Simulation summary

diffusion of the pair of substitutional Ta and a vacancy on Al sites along the Σ3 (111)[1-10] symmetric tilt grain boundary in CsCl-type IrAl / GGA-PBEsol (remark: not checked against measurements) / E_seg relative to the same defect in bulk IrAl (negative = bound) -0.34 eV